RbLi3Ta4O12 [Im-3] by r2SCAN meta-GGA -> cohesive energy Ec including the spin-orbit interaction 6.34 eV atom⁻¹
Zr₃Bi₂Sb [Cmcm, orthorhombic] by r2SCAN+rVV10 -> Vzz(Bi) -35.6 ×10²¹ V/m², EFG asymmetry parameter η at the Bi site 0.21, Bi quadrupolar coupling magnitude 363 MHz, highest nuclear quadrupole resonance frequency of bismuth 60.3 MHz, Vzz(Sb) -1.68 ×10²¹ V/m², EFG asymmetry parameter η at the Sb site 0.42
CsNdZnTe₃ [Cmcm, orthorhombic] by r2SCAN+rVV10 -> mh* along a 0.19 m_0, effective hole mass parallel to b 2.0 m_0, hole effective mass along the c axis 2.1 m_0
NiAlSi [Pnma, orthorhombic] by r2SCAN meta-GGA -> ωp 6.35 eV, square root of the mean-square Fermi velocity 8.31 ×10⁵ m/s, ρ0λ product 10.7 ×10⁻¹⁶ Ω m², minimum plasma energy ħω_p 5.53 eV, maximum plasma frequency 7.12 eV, product of resistivity and electron mean free path along the most favourable axis 8.84 ×10⁻¹⁶ Ω m²